DFT results

- gas-phase reaction e + SnH(NH₂) → NH₂⁺ + SnH + 2e: CCSD(T)//ωB97X-D3(BJ) (remark: not checked against measurements) thermodynamic threshold (T = 0 K) 14.32 eV